Computed values

Calculations on the (10-10) surface of trigonal LaScNi2Sn2 in P-3m1, trigonal (7.6 Å thick) with DFT (r2SCAN) yield an average distance from each atom to its closest neighbor of 2.668 Å, a film thickness t from the outermost nuclear positions of 6.655 Å and a separation of the closest pair of atoms of 2.465 Å.
With r2SCAN+SOC, we obtain for neutral Nb_Pd in tetragonal Ta2Nb5Pd in I4/mmm, tetragonal (supercell of 32 atoms) an electronic density of states near the Fermi level (within about 0.4 eV) of 1.050 states/eV per atom.
Calculations on the (1 0 1) surface of tetragonal MgRu2Al3 in P4/mmm, tetragonal (11.7 Å thick) with DFT (PBEsol) yield an E_surf of 2.33 J/m^2.
Calculations on neutral B_Sb (site 2 of 3) in trigonal B6P2AsSb3 in P3m1, trigonal (supercell of 48 atoms) with DFT (r2SCAN) yield a mean outward NN displacement Δr around the defect of -0.361 Å and a largest displacement of a host atom of 0.365 Å.
Calculations on Ge_B in trigonal In2BNP2 in P3m1, trigonal (1 of 4 replaced) with DFT (LDA) yield an electronic density of states near the Fermi level (within about 0.4 eV) of 0.143 states/eV per atom.
With r2SCAN+rVV10, we obtain for the (1 1 0) surface of monoclinic CdSbO2Cl in P21/m, monoclinic (6.6 Å thick) a calculated E_gap of 3.12 eV.
With DFT (PBEsol), we obtain for Cu_Al (next to 1 C and 3 N) in rhombohedral Al8C3N4 in R-3m, rhombohedral (1 of 24 replaced) an energy of substitution of 4.77 eV.
With hybrid DFT (HSE06), we obtain for orthorhombic Cu2BiSbS2F4 in Amm2, orthorhombic a V/N of 18.0 A^3/atom.
Calculations on neutral Nb_Al (site 2 of 2) in orthorhombic Nb12Al3Sn in Pmmm, orthorhombic (supercell size: 32 atoms, reference: pure elements) with PET-OMat-S (machine-learned potential) yield an energy of formation of 0.46 eV.
With DFT (r2SCAN), we obtain for a neutral Ba vacancy in BaPdBiSb in P21/m (32-atom cell) an electronic density of states near the Fermi level (within about 0.4 eV) of 0.390 states/eV per atom.
With HSEsol, we obtain for the (0001) surface of D024 TiPt3 in P63/mmc, hexagonal (6.7 Å thick) an electronic density of states near the Fermi level (within about 0.2 eV) of 0.543 states/eV per atom.
Calculations on rhombohedral Y2PTe in R3m, rhombohedral with optB88-vdW yield an electronic density of states near the Fermi level (within about 0.4 eV) of 0.434 states/eV per atom.